With r²SCAN-D4//PBE0-D3(BJ), we obtain for the gas-phase reaction Sb(OEt)3 → Sb(OH)(OEt)2 + C2H4 (remark: not checked against measurements) a reaction enthalpy ΔHr at T = 298 K of 59.0 kJ/mol.

Calculations on the gas-phase ligand exchange Si(CH3)3(N(CH3)2) + Al(CH3)3 → Si(CH3)4 + Al(N(CH3)2)(CH3)2 with CCSD(T)//ωB97X-D3(BJ) (remark: not checked against measurements) yield an enthalpy change of the reaction at 298 K of -43.7 kJ/mol.

Calculations on the gas-phase addition MoO2F2 + HCl → MoO(OH)ClF2 with PBE0-D3(BJ)//ωB97X-D3(BJ) (remark: not checked against measurements) yield an enthalpy change of the reaction at 298 K of -29.0 kJ/mol.

Calculations on the gas-phase insertion reaction of SiCl2 with SiF4 giving SiCl2FSiF3 with PBE0-D3(BJ)//ωB97X-D3(BJ) yield an enthalpy change of the reaction at 298 K of -125.7 kJ/mol.